DFT results

When substitutional Sn on an Ga site near the amorphous HfO2/amorphous InGa3Zn2O8 interface (d_int = 1.2 Å (in a-InGa3Zn2O8, from interface #1)) is calculated with TASK (remark: one site in one model; shallow levels aren't counted; includes a wider rearrangement of the stack), the equilibrium charge state over the entire bandgap of amorphous InGa3Zn2O8 is 1 e.